r2SCAN+rVV10 run on CdSnP2(110)/ZnSe(110) interface (remark: not checked against measurements) finished: valence-band edge of CdSnP2 above that of ZnSe = 0.48 eV, conduction-band edge of CdSnP2 above that of ZnSe = -0.46 eV
HSE06 with spin–orbit coupling run on InAs0.4375P0.5625/In0.4375Al0.125Ga0.4375As on InP(001) finished: conduction-band edge of In0.4375Al0.125Ga0.4375As above that of InAs0.4375P0.5625 = 0.063 eV, valence-band edge of InAs0.4375P0.5625 above that of In0.4375Al0.125Ga0.4375As = -0.122 eV, theoretical bandgap of InAs0.4375P0.5625 = 0.896 eV, theoretical bandgap of In0.4375Al0.125Ga0.4375As = 0.837 eV
DFT (r2SCAN) run on Cd3Pd/amorphous HfO2 interface (remark: a learned potential made the glass; this method failed a lab check: effective work function on HfO₂) finished: metal gate effective work function = 3.859 eV
r2SCAN+rVV10 run on Si(110)/CuGaS2(110) interface (remark: not checked against measurements) finished: valence-band edge of Si above that of CuGaS2 = 0.49 eV, conduction-band edge of Si above that of CuGaS2 = -0.06 eV
r2SCAN+rVV10 with HSE06 band edges run on Ho(10-10) on top of monoclinic Al2O3(100) (remark: this method failed a lab check: a barrier's change between two metals on one substrate; 4f levels left out) finished: Schottky barrier to the conduction band = 1.83 eV, Schottky barrier to the valence band = 4.81 eV
hybrid DFT (HSE06) run on BeTe(110)/CuAlSe2(110) interface finished: valence-band edge of BeTe above that of CuAlSe2 = 0.61 eV
r2SCAN+rVV10 with HSE06 band edges run on PtTeSe/HfS2 heterobilayer (remark: this method failed a lab check: barrier for holes) finished: valence-band edge of HfS2 above that of PtTeSe = -1.192 eV
r2SCAN+rVV10 run on Ti3Al(10-10)/BaGeO3(001) interface finished: minimum interfacial distance = 2.03 Å, interfacial dipole = 2.52 eV
r2SCAN with hybrid band edges run on amorphous Ta0.9Hf0.1O2.45 on GaN (remark: a learned potential made the glass; this method failed a lab check: barrier for electrons) finished: conduction-band edge of Ta0.9Hf0.1O2.45 above that of GaN = 1.343 eV
r2SCAN+rVV10 run on ZrN(100)/cubic ZnS(110) interface (remark: this method failed a lab check: work of separation) finished: work of interfacial separation = 0.94 J m-2
r2SCAN+rVV10 run on monoclinic HfO2(11-1)/ZrN(100) interface (remark: carriers leaked into the film; this method missed its lab check) finished: clamped-ion relative permittivity of the film in the thickness direction = 4.52
r2SCAN with HSE06 band edges run on ScCo in contact with O-terminated diamond(110) (remark: this method failed its lab check) finished: Schottky barrier to the conduction band = 3.59 eV, Schottky barrier to the valence band = 1.71 eV
r2SCAN+rVV10 with HSE06 band edges run on 1L arsenene in contact with TaN(100) (remark: this method failed a lab check: a barrier's change between two contacts, against spectra) finished: Schottky barrier to the conduction band = 0.542 eV, Schottky barrier to the valence band = 1.563 eV
HSE06 with spin–orbit coupling run on AlAs0.375P0.625/AlAs on GaAs(001) finished: conduction-band edge of AlAs above that of AlAs0.375P0.625 = 0.279 eV, valence-band edge of AlAs0.375P0.625 above that of AlAs = -0.203 eV, theoretical bandgap of AlAs0.375P0.625 = 1.895 eV, theoretical bandgap of AlAs = 1.971 eV
r2SCAN with HSE06 band edges run on PdCu3 on 6H-SiC(0001) (remark: this method failed its lab check) finished: Schottky barrier to the conduction band = 1.43 eV, Schottky barrier to the valence band = 1.48 eV
hybrid DFT (HSE06) run on In-for-Ge/Si substitution at the PtSi(110)/Si0.5Ge0.5(111) heterointerface, 1.25×10¹⁴ per cm² (remark: the Fermi level reaches a band edge; an idealized interface; the same calculation in r2SCAN failed its lab check) finished: n-type SBH modulation by the interfacial dopant, relative to the undoped contact = -0.01 eV
r2SCAN+rVV10 with HSE06 band edges run on Cu2MgSiS4(010)/BaTe2(100) interface finished: valence-band edge of Cu2MgSiS4 above that of BaTe2 = -1.45 eV, conduction-band edge of Cu2MgSiS4 above that of BaTe2 = 0.58 eV
DFT (r2SCAN) run on tantalum containing dissolved lanthanum at 650 kelvin finished: grain-boundary segregation free energy ΔG_seg = -1.239 eV, segregation energy at the most favorable site = -1.485 eV, change in crystal volume due to one solute atom = 7.796 Å³
r2SCAN+rVV10 run on Pd20Te7(10-11)/NiSi(111) interface finished: work of interfacial separation = 3.39 J m-2, minimum interfacial distance = 2.32 Å, work function difference (Pd20Te7 minus NiSi) = 0.08 eV
DFT (r2SCAN) run on largely disordered AlPb/amorphous HfSiO4 interface (remark: a learned potential made the glass) finished: work function Φ of the detached electrode = 3.943 eV, unrelaxed work of adhesion = 0.785 J m-2
r2SCAN+rVV10 run on PdCoO2(0001)/Cu2GeS3(010) interface (remark: this method failed a lab check: work of separation) finished: work of interfacial separation = 2.97 J m-2
HSE06 with spin–orbit coupling run on In0.8125Al0.1875P/InAs0.1875P0.8125 on InP(001) finished: conduction-band edge of InAs0.1875P0.8125 above that of In0.8125Al0.1875P = -0.340 eV, valence-band edge of In0.8125Al0.1875P above that of InAs0.1875P0.8125 = -0.170 eV, theoretical bandgap of In0.8125Al0.1875P = 1.676 eV, theoretical bandgap of InAs0.1875P0.8125 = 1.166 eV
r2SCAN+rVV10 run on Y2SiO5(11-1)/Rh(111) interface (remark: an idealized interface; this method failed its lab check) finished: frozen-ion A/C of the interface = 0.7 m²/F, ΔEOT (frozen ions) = 0.2 Å
a dielectric-dependent hybrid with spin–orbit coupling run on Sr0.5Ca0.5Hf0.75Sn0.25O3/Pb0.5Ba0.5HfO3 interface, coherently strained to (001)-oriented PbHfO3 finished: valence-band edge of Sr0.5Ca0.5Hf0.75Sn0.25O3 above that of Pb0.5Ba0.5HfO3 = -0.981 eV, theoretical bandgap of Sr0.5Ca0.5Hf0.75Sn0.25O3 = 6.373 eV, theoretical bandgap of Pb0.5Ba0.5HfO3 = 4.409 eV
r2SCAN+rVV10 with HSE06 band edges run on IrO2(100) on top of AlGa3N4(010) [wurtzite (11-20)] (remark: this method failed a lab check: a barrier's change between two metals on one substrate) finished: Schottky barrier to the conduction band = 1.96 eV, Schottky barrier to the valence band = 1.77 eV
DFT (r2SCAN) run on Y_Ti substitutional defect at the Si0.5Ge0.5(001)/C49-TiSi2(010) interface, 1.62×10¹⁴ per cm² (remark: an idealized interface; this method failed its lab check) finished: difference in dopant formation energy, interface minus bulk C49-TiSi2 = -1.57 eV, n-type SBH modulation by the interfacial dopant, relative to the undoped contact = -0.07 eV
r2SCAN+rVV10 with HSE06 band edges run on Bi(0001) on top of CaTiO3(010) (remark: this method failed a lab check: a barrier's change between two metals on one substrate) finished: Schottky barrier to the conduction band = 0.68 eV, Schottky barrier to the valence band = 3.25 eV
r2SCAN+rVV10 with HSE06 band edges run on TiSi2(001) (Fddd) on top of PtS2(0001) (remark: this method failed a lab check: a barrier's change between two metals on one substrate) finished: Schottky barrier to the conduction band = 0.62 eV, Schottky barrier to the valence band = 0.58 eV
r2SCAN+rVV10 with HSE06 band edges run on B13C2(01-12) on top of hexagonal GaN(11-20) (remark: this method failed a lab check: a barrier's change between two metals on one substrate) finished: Schottky barrier to the conduction band = 1.16 eV, Schottky barrier to the valence band = 2.04 eV
DFT (r2SCAN) run on RhGe on InGaAs2(001) finished: interfacial energy per unit area (γ_int) = 0.95 J m-2
r2SCAN with HSE06 band edges run on Y2C in contact with GaN(0001) (remark: this method failed its lab check) finished: Schottky barrier to the conduction band = 1.62 eV, Schottky barrier to the valence band = 1.54 eV
r2SCAN with HSE06 band edges run on crystalline W3Mg/amorphous ZrO2 interface (remark: a learned potential made the glass; doubtful) finished: Schottky barrier to the valence band = 4.051 eV